First-principles data

NbTiO4 in Cmmm, (010)-oriented surface, film thickness 13.5 Å / r²SCAN / electron work function: 4.29 eV